Crystal & Space group & System & Method & Remark & Result \\
\hline
Ag3SbO4 & P-43n & - & r²SCAN & - & electronic DOS in a window of about ±0.4 eV centered on the Fermi energy 0.387 states/eV per atom \\
Mg₃HfTi₂Pt₆ & #65 & - & r²SCAN & - & electronic DOS in a window of about ±0.4 eV centered on the Fermi energy 0.398 states/eV per atom; spin polarization around the Fermi energy 18.13 %; largest local spin magnetic moment μ_spin 0.683 Bohr magnetons \\
MgFePdPt & #47 & - & r²SCAN & - & electronic DOS in a window of about ±0.4 eV centered on the Fermi energy 0.515 states/eV per atom; spin polarization around the Fermi energy -57.42 %; largest local spin magnetic moment μ_spin 3.387 Bohr magnetons \\
MgTl₂HfTe₄ & #132 & - & TM & - & electronic DOS in a window of about ±0.4 eV centered on the Fermi energy 0.264 states/eV per atom; total energy with respect to the I4̄2m-ordered phase 74.49 meV atom⁻¹ \\
VMoPd₁₀ & #12 & - & GGA-PBEsol & - & electronic DOS in a window of about ±0.4 eV centered on the Fermi energy 1.006 states/eV per atom; spin polarization around the Fermi energy 12.18 %; largest local spin magnetic moment μ_spin 0.697 Bohr magnetons \\
Ru₄Rh₂NiAl₇ & #12 & at 12 GPa & GGA-PBEsol & - & electronic DOS in a window of about ±0.4 eV centered on the Fermi energy 0.307 states/eV per atom \\
NbMn₈Fe₃ & #156 & on the lattice of NbMn8Ru3 & r²SCAN & doubtful & electronic DOS in a window of about ±0.4 eV centered on the Fermi energy 0.963 states/eV per atom; spin polarization around the Fermi energy 13.20 %; largest local spin magnetic moment μ_spin 3.067 Bohr magnetons \\
TaWMo₂Se₈ & #187 & +3% biaxial strain in the (0001) plane & rev-vdW-DF2 & - & electronic DOS in a window of about ±0.4 eV centered on the Fermi energy 0.216 states/eV per atom; E_strained − E_unstrained 23.31 meV atom⁻¹; mean biaxial stress (tension positive) 5.755 GPa \\
Ru₅Rh & #12 & - & WC & - & electronic DOS in a window of about ±0.4 eV centered on the Fermi energy 0.889 states/eV per atom \\
FeCu₂ & #11 & on the lattice of FeIr2 & GGA-PBEsol & - & electronic DOS in a window of about ±0.4 eV centered on the Fermi energy 1.121 states/eV per atom; largest local spin magnetic moment μ_spin 2.804 Bohr magnetons \\
MgLaPtIn₃ & #51 & -1.5% biaxial strain in the (001) plane & GGA-PBEsol & - & electronic DOS in a window of about ±0.4 eV centered on the Fermi energy 0.361 states/eV per atom; E_strained − E_unstrained 5.299 meV atom⁻¹; mean biaxial stress (tension positive) -2.559 GPa \\
Hf₃TaS₅Te₃ & #156 & - & LDA & - & electronic DOS in a window of about ±0.4 eV centered on the Fermi energy 0.362 states/eV per atom \\
Zn₃Sn₃Se₄Te₂ & #12 & - & GGA-PBEsol & - & electronic DOS in a window of about ±0.4 eV centered on the Fermi energy 0.249 states/eV per atom \\
U₂Ru₃Al & #194 & - & PBEsol+SOC & - & electronic DOS in a window of about ±0.4 eV centered on the Fermi energy 1.656 states/eV per atom \\
ordered In₂.₅Ga₀.₅S₄ & #82 & - & OFR2 & - & electronic DOS in a window of about ±0.4 eV centered on the Fermi energy 0.258 states/eV per atom \\
Nb₆Cu₇ & #166 & - & optB88-vdW & - & electronic DOS in a window of about ±0.4 eV centered on the Fermi energy 1.004 states/eV per atom \\
Zr₂PdAuGa₂ & #164 & P-3m1 order with 38% unlike pairs & HSE & - & electronic DOS in a window of about ±0.4 eV centered on the Fermi energy 0.504 states/eV per atom \\
CoAuCu4Sn6 & P-3m1 & - & r²SCAN & - & electronic DOS in a window of about ±0.4 eV centered on the Fermi energy 0.412 states/eV per atom \\
MnNi₃Ga₂ & #164 & spins parallel & AM05 & - & electronic DOS in a window of about ±0.4 eV centered on the Fermi energy 0.621 states/eV per atom; spin polarization around the Fermi energy -22.83 %; largest local spin magnetic moment μ_spin 3.230 Bohr magnetons \\
V₆CrGe & #143 & - & GGA-PBEsol & - & electronic DOS in a window of about ±0.4 eV centered on the Fermi energy 1.033 states/eV per atom; total energy with respect to the Pm3̄-ordered phase -10.36 meV atom⁻¹ \\
MnFeCoNi & Pmmm & at 3 GPa & vdW-DF-C09 & - & electronic DOS in a window of about ±0.4 eV centered on the Fermi energy 1.337 states/eV per atom; largest local spin magnetic moment μ_spin 2.042 Bohr magnetons \\
Hf₄CoNi₃Si₄ & #6 & - & TPSS & - & electronic DOS in a window of about ±0.4 eV centered on the Fermi energy 0.554 states/eV per atom \\
Ir₂ZnAl & #123 & - & LDA & doubtful & electronic DOS in a window of about ±0.4 eV centered on the Fermi energy 0.322 states/eV per atom \\
Sc3Ag3VTe8 & R-3m & at 3 GPa & GGA-PBEsol & - & electronic DOS in a window of about ±0.4 eV centered on the Fermi energy 0.402 states/eV per atom; spin polarization around the Fermi energy 47.08 %; largest local spin magnetic moment μ_spin 1.788 Bohr magnetons \\
TiCr₂AlC₂ (chromium titanium aluminum carbide) & #194 & - & optB88-vdW & - & electronic DOS in a window of about ±0.4 eV centered on the Fermi energy 0.693 states/eV per atom; spin polarization around the Fermi energy 13.78 %; largest local spin magnetic moment μ_spin 0.688 Bohr magnetons \\
Fe2PdPtTe8 & C2/m & +2% biaxial strain in the (001) plane & PBEsol+SOC & - & electronic DOS in a window of about ±0.4 eV centered on the Fermi energy 0.721 states/eV per atom; largest local spin magnetic moment μ_spin 0.891 Bohr magnetons; largest absolute orbital contribution to an atom's magnetic moment 0.090 Bohr magnetons \\
SrLi₂Y₃S₆ & #12 & - & GGA-PBEsol & - & electronic DOS in a window of about ±0.4 eV centered on the Fermi energy 0.224 states/eV per atom; Hill-averaged shear modulus G_H 36.91 GPa; E_VRH 91.63 GPa; Poisson's ratio (Hill) 0.241; polycrystalline longitudinal sound velocity 5.433 km/s; aggregate shear-wave velocity V_S 3.173 km/s \\
MgCu₂ZnO₄ & #25 & Pmm2 order with 67% unlike pairs & GGA-PBEsol & - & electronic DOS in a window of about ±0.4 eV centered on the Fermi energy 0.481 states/eV per atom; total energy with respect to the Pmm2 configuration with 100% unlike-atom pairs 35.22 meV atom⁻¹ \\
Nb₆Zn₇ & #166 & - & r²SCAN & - & electronic DOS in a window of about ±0.4 eV centered on the Fermi energy 0.604 states/eV per atom \\
Zr3SnSe6Te2 & P1 & at 3 GPa & HSE06+D3(BJ) & - & electronic DOS in a window of about ±0.4 eV centered on the Fermi energy 0.114 states/eV per atom \\
PdCu₄ & #84 & +2.4% biaxial strain in the (001) plane & r2SCAN+rVV10 & - & electronic DOS in a window of about ±0.4 eV centered on the Fermi energy 0.291 states/eV per atom \\
Ba₄Rh₂AgAuN₂ & #123 & P4/mmm order with 0% unlike pairs & r²SCAN & - & electronic DOS in a window of about ±0.4 eV centered on the Fermi energy 0.397 states/eV per atom; total energy with respect to the I4/mmm-ordered phase -1.316 meV atom⁻¹ \\